DFT results

r2SCAN gives YPt5Al2 (I4/mmm) an unscreened plasma frequency of 4.18 eV, an RMS Fermi velocity of 7.35 ×10⁵ m/s, a figure of merit ρ0λ of 23.2 ×10⁻¹⁶ Ω m², a lowest free-carrier plasma energy of 4.13 eV, a largest principal value of ωp of 4.27 eV and a ρλ product along the best axis of 21.9 ×10⁻¹⁶ Ω m². r2SCAN predicts that AuPd₃Ta (C2/m, No. 12) has an enthalpy of formation of -0.3 eV per atom. r2SCAN predicts that Pt₂Zn₂Zr (I4/mmm, No. 139) has an imaginary dielectric function ε2 (interband only) at 0.5 eV of 56, an imaginary dielectric function ε2 (interband only) at 0.75 eV of 34, an imaginary dielectric function ε2 (interband only) at 1 eV of 38, an imaginary dielectric function ε2 (interband only) at 1.25 eV of 31, an imaginary dielectric function ε2 (interband only) at 1.5 eV of 16 and an imaginary dielectric function ε2 (interband only) at 2 eV of 15. r2SCAN gives Al₅Ru₆Zr (Immm, No. 71) an unscreened plasma frequency of 4.31 eV, an RMS Fermi velocity of 3.50 ×10⁵ m/s, a figure of merit ρ0λ of 10.5 ×10⁻¹⁶ Ω m², a lowest free-carrier plasma energy of 3.80 eV, a largest principal value of ωp of 4.66 eV and a ρλ product along the best axis of 9.67 ×10⁻¹⁶ Ω m².